Formula  Symmetry  Case  Functional  Result
N4SnTiV  Cmc21  -  DFT (PBEsol)  N(E) within ~0.4 eV of E_F 0.316 states/eV per atom
MgFeIr  Imma  spins parallel  DFT-LDA  N(E) within ~0.4 eV of E_F 0.849 states/eV per atom; spin polarization near the Fermi level -18.43 %; maximum local spin moment 1.740 Bohr magnetons
Cu6O8Zn  Fm-3m  -1.5% uniaxial strain along [111]  rSCAN  N(E) within ~0.4 eV of E_F 0.458 states/eV per atom
Co3Ni2RuSi4  Pmm2  -  r2SCAN meta-GGA  N(E) within ~0.4 eV of E_F 0.530 states/eV per atom; relative energy E_rel (reference: P2/m ordering) -15.51 meV/atom
Ge4MoTaV4Zr2  I4mm  -  N12  N(E) within ~0.4 eV of E_F 0.568 states/eV per atom
LiCa5Ag5Sn  Imm2  -  DFT (PBEsol)  N(E) within ~0.4 eV of E_F 0.538 states/eV per atom
TaNb2WS8  P-6m2  -  r²SCAN+rVV10  N(E) within ~0.4 eV of E_F 0.506 states/eV per atom
Co6Ge4Pt  P3m1  -  PBEsol+SOC  N(E) within ~0.4 eV of E_F 1.085 states/eV per atom; maximum local spin moment 1.354 Bohr magnetons; max. abs. orbital moment on a single atom 0.121 Bohr magnetons